DFT results

[DFT (r2SCAN)] RuB (Immm), Fe substitutional on Ru, with 12.5% iron: cell length a = 2.891 Å, b = 4.900 Å, lattice constant c = 5.663 Å, avg. dopant–NN distance (6 neighbors) = 2.121 Å, relative variation of the volume per atom = -2.225 %
[hybrid DFT (HSE06)] HfWSi2C4 (P3m1): calculated energy gap = 0.00 eV
[DFT (PBEsol)] ScFe4As2 (P42/mnm): D(E) averaged from about 0.4 eV below to about 0.4 eV above E_F = 0.999 states/eV per atom, spin polarization ratio near the Fermi energy = 3.14 %, maximum site-projected spin moment = 1.048 Bohr magnetons
[DFT (r2SCAN)] Ta2RuPt (I4/mmm), neutral Pt-on-Ta antisite defect, 32-atom supercell: mean radial shift ⟨Δr⟩ of the defect's first neighbours (negative if inward) = -0.049 Å, max. displacement of host atoms = 0.148 Å
[hybrid DFT (HSE06)] Mg4Sc5Al (1 1 0) surface (P4/mmm), thickness t = 7.4 Å: D(E) averaged from about 0.2 eV below to about 0.2 eV above E_F = 0.889 states/eV per atom
[DFT (PBEsol)] Mo2Co3Si4 (0 1 0) surface (Imm2), thickness t = 17.3 Å: surface energy = 2.51 J/m^2
[DFT (PBEsol)] Sr2As (I4/mmm), neutral native As interstitial, 30-atom supercell: maximum site-projected spin moment = 0.038 Bohr magnetons
[DFT (r2SCAN)] CsCl2 (I4/mmm), neutral H interstitial, 30-atom supercell: max. displacement of host atoms = 0.031 Å
[optB86b-vdW] layered LiNbO2, Pt substitutional on Li, 1/8 substitution (remark: doubtful: it includes the strain energy of another functional's geometry): substitutional energy = 6.22 eV
[v2-sregTM] SnMoS3Se (C2/m): D(E) averaged from about 0.4 eV below to about 0.4 eV above E_F = 0.455 states/eV per atom
[r2SCAN+rVV10] Sc5Co2Au (Fmmm), Ni substitutional on Au, 1/4 substitution: substitutional energy = 1.25 eV
[DFT-LDA] 1T-PtSe2 (P-3m1), Ru substituting for Pt, 1 in 9: D(E) averaged from about 0.4 eV below to about 0.4 eV above E_F = 0.312 states/eV per atom
[DFT (PBEsol)] AuCu3-type UPb3 (remark: not the ground state): D(E) averaged from about 0.4 eV below to about 0.4 eV above E_F = 2.044 states/eV per atom, spin polarization ratio near the Fermi energy = 63.67 %, maximum site-projected spin moment = 2.300 Bohr magnetons; vs measured: ordered moment 1.7 μB (AuCu3 type, for U, neutron diffraction or Mössbauer)
[DFT (PBEsol)] Mn3FePt2Ni6 (Pmm2), Zn substitutional on Mn (next to 1 Fe, 8 Ni and 3 Pt), 1/6 substitution: cell length a = 3.562 Å, b = 5.130 Å, lattice constant c = 7.757 Å, avg. dopant–NN distance (12 neighbors) = 2.573 Å, relative variation of the volume per atom = -0.086 %
[r2SCAN+D3(BJ)] 2H-MoSe2 (P63/mmc), Y substituting for Mo, 1 in 8 (remark: doubtful: the moment doesn't fit the electron count, so bands are partly filled on this k-mesh): total spin moment m_s of the cell = 2.858 Bohr magnetons, maximum site-projected spin moment = 0.624 Bohr magnetons
[DFT (r2SCAN)] cubic Laves phase TiCr2: D(E) averaged from about 0.4 eV below to about 0.4 eV above E_F = 0.586 states/eV per atom